LDA predicts that the (100) surface of ZrMoN (P4/nmm) (6.4 Å film) (remark: doubtful: it includes the strain energy of another functional's geometry) has a γ_surf of 3.29 J/m2.

r2SCAN+D3(BJ)-ATM+SOC predicts that the (010) surface plane of HgSSe₂Zn₂ (Imm2) (6.1 Å thick film) (remark: doubtful: it includes the strain energy of another functional's geometry) has a γ_surf of 0.50 J/m2.

EAM (force field) predicts that the (001) surface plane of Pd-Au compound Pd₂Au (C2/c) (4.6 Å thick film) has a γ_surf of 1.28 J/m2.

WC predicts that the (100) surface of HfTaGe (I4/mmm) (7.7 Å film) (remark: doubtful: it includes the strain energy of another functional's geometry) has a γ_surf of 2.53 J/m2.

HSE06 gives the (110) surface plane of V-Mo-Fe compound V₂MoFe (Fm-3m) (8.3 Å thick film) (remark: doubtful: it includes the strain energy of another functional's geometry) a γ_surf of 3.31 J/m2.

MACE-MPA-0 (machine-learned potential) gives the (110) surface plane of Co-Ni-Sn compound CoNi₂Sn₄ (C2/m) (11.3 Å thick film) a γ_surf of 1.10 J/m2.

PET-OMat-S (machine-learned potential) gives the (110) surface plane of V-Mo-Mn compound V₂MoMn (Fm-3m) (10.4 Å thick film) a γ_surf of 2.80 J/m2.

PET-OMAD-S (machine-learned potential) gives the (100) surface plane of zirconium nitride (Zr₃N₂) (Immm) (9.8 Å thick film) a γ_surf of 2.64 J/m2.

MACE-MPA-0 (machine-learned potential) predicts that the (100) surface of V8Au (I4/mmm) (17.7 Å film) has a γ_surf of 2.58 J/m2.

HISS gives the (100) surface plane of titanium nickel germanide (TiNiGe₂) (P4/nmm) (11.0 Å thick film) (remark: doubtful: it includes the strain energy of another functional's geometry) a γ_surf of 1.84 J/m2.

BLYP gives the (100) surface plane of Sr-Mg-Ag compound Sr₆MgAg (I4/mmm) (8.6 Å thick film) (remark: doubtful: it includes the strain energy of another functional's geometry) a γ_surf of 0.39 J/m2.

PBEsol gives the (100) surface plane of GeHfSe (P4/nmm) (11.1 Å thick film) a γ_surf of 1.38 J/m2.